Simulation summary

At the PET-OMat-S (machine-learned potential) level, CoNaCs2C6N6 (#225) shows a longitudinal speed of sound in a polycrystal of 3.678 km/s, a transverse speed of sound in a polycrystal of 1.884 km/s and an elastic Debye temperature of 227.9 K.
According to SG4, Ag3AsSe4 (P-43m) has a longitudinal speed of sound in a polycrystal of 3.436 km/s, a transverse speed of sound in a polycrystal of 1.268 km/s and an elastic Debye temperature of 146.1 K.
According to HSEsol, V2Al intermetallic (#69) has a longitudinal speed of sound in a polycrystal of 7.410 km/s, a transverse speed of sound in a polycrystal of 3.947 km/s and an elastic Debye temperature of 553.2 K.
According to MACE-MPA-0 (machine-learned potential), Ba3SnO5 (P-43m) (on the lattice of Ba3GeO5) has a longitudinal speed of sound in a polycrystal of 4.516 km/s, a transverse speed of sound in a polycrystal of 1.876 km/s and an elastic Debye temperature of 232.8 K.
At the PBEsol level, Lu5TiZn6 (Immm) (on the lattice of Y5TiZn6) shows a longitudinal speed of sound in a polycrystal of 3.451 km/s, a transverse speed of sound in a polycrystal of 1.968 km/s and an elastic Debye temperature of 238.1 K.
According to PET-OMat-S (machine-learned potential), CoAu7 (Fm-3m) (remark: not the ground state) has a longitudinal speed of sound in a polycrystal of 3.022 km/s, a transverse speed of sound in a polycrystal of 0.967 km/s and an elastic Debye temperature of 126.7 K.
According to MACE-MPA-0 (machine-learned potential), cubic CsSnCl3 (Pm-3m) has a longitudinal speed of sound in a polycrystal of 3.326 km/s, a transverse speed of sound in a polycrystal of 1.829 km/s and an elastic Debye temperature of 184.5 K.
At the GFN1-xTB (tight binding) level, AgCu7 intermetallic (#225) shows a longitudinal speed of sound in a polycrystal of 3.780 km/s, a transverse speed of sound in a polycrystal of 1.696 km/s and an elastic Debye temperature of 233.3 K.